DFT results

amorphous SiO2 with 2.1 OSiMe3 and 2.1 OH per nm², etch step (*O)3Si(OSi(CH3)3) + HF(g) + NH3(g) → (*O)2SiF(OSi(CH3)3) + *OH + NH3(g) (HF breaking the Si-O back bond, with NH3 as the proton's relay), at the Si that starts bonded to O at 1.59, O at 1.61, O at 1.65 and O at 1.65 Å, whose 1.61 Å bond breaks, 1.45 nm² cell by RPBE//r2SCAN+rVV10 (remark: r2SCAN+rVV10 missed its lab check on barriers; one patch of a glass that a learned potential made; one site of one small amorphous model) -> activation energy from the adsorbed state 1.02 eV, energy of the transition state with respect to the infinitely separated reactants 0.59 eV, transition-state energy relative to the adsorbed products 0.49 eV